DFT results

At the PBEsol level, Mo self-diffusion along the Σ19 (116)[1-10] symmetric tilt grain boundary in bcc Mo (remark: the same calculation in r2SCAN missed its lab check) shows an activation energy including any defect formation (along [1-10]) of 1.08 eV.
According to RPBE, S diffusion in bulk fcc Rh (remark: the same calculation in r2SCAN missed its lab check) has an activation energy including any defect formation of 2.07 eV.